When the gas-phase dissociative ionization e⁻ + SiMe(OEt) → SiMe⁺ + OEt + 2 e⁻ is calculated with CCSD(T)//ωB97X-D3(BJ) (remark: not checked against measurements; a structure keeps a stray imaginary mode), the thermochemical threshold energy at 0 K is 11.77 eV.

When the TaClI + Cl⁺ + 2e⁻ channel in the electron ionization of gas-phase TaCl2I is calculated with CCSD(T)//ωB97X-D3(BJ) (remark: not checked against measurements; a ground state's spin is unsure), the thermochemical threshold energy at 0 K is 17.63 eV.